First-principles data

We ran DFT-LDA on rhombohedral Al₂Ga₂InAs₅ (space group R3m) (remark: doubtful: the gap is so narrow that the bands may be inverted) and found that its hole mass (harmonic mean over directions) is 0.095 m_e.

When an aluminum dopant on a cobalt site (next to 2 Co, 4 Fe and 6 Ni) in tetragonal Ni₃Co₃Fe₂ (space group P-4m2) (1 out of 12) is calculated with DFT (PBEsol), the density of states within about 0.4 eV of the Fermi level is 0.868 states/eV per atom, the net spin moment of the cell is 44.48 μB and the largest spin moment on one atom is 2.676 μB.